DFT results

Calculations on orthorhombic Zn₄SrSi₂ (space group Cmmm) with r²SCAN yield a unscreened plasma energy of free electrons of 5.43 eV, a least unscreened plasma energy over polarisations of 4.79 eV, a lowest plasmon of 13.22 eV, a sunlight absorbed by an opaque piece of 41 %, a daylight through a 10 nm film of 14 % and a width of hyperbolic range of 0.00 eV.

Calculations on orthorhombic GaBa₂Sb₂ (space group Ibam) with r²SCAN+rVV10 yield a states at Fermi level with spin-orbit coupling of 0.38 per eV per atom.